First-principles data

Nb2Mn3Pd (P63/mmc) | hybrid DFT (HSE06) | electronic DOS in a window of about ±0.4 eV centered on the Fermi energy 0.649 states/eV per atom
MgY3Ir3Zn2 (Amm2), (010) surface, 18.3 Å film | hybrid DFT (HSE06) | electronic DOS in a window of about ±0.2 eV centered on the Fermi energy 0.349 states/eV per atom